r2SCAN meta-GGA predicts that the (11-20) surface of Li2Ba2PSb (P-6m2) (9.4 Å film) has an electron affinity of 1.88 eV.

mBEEF gives a (100)-oriented AcZnPO surface (No. 129) (6.1 Å film) an electron affinity of 2.88 eV.

r2SCAN meta-GGA predicts that a sheet of HgTeCl has an electron affinity of 4.07 eV.

sX-LDA predicts that substitutional selenium on the bromine site in a sheet of scandium(III) bromide (4.17% Se) has an electron affinity of 5.91 eV.